{"formula": "Mn impurity at the Σ5 (310)[001] symmetric tilt grain boundary in face-centered cubic Cu", "case": "solute coverage of one atom per 0.81 nm²", "xc": "RPBE", "remark": "the same calculation in r2SCAN missed its lab check", "segregation energy at the preferred site with respect to the substitutional position in bulk Cu (negative = exothermic) [eV]": -0.37}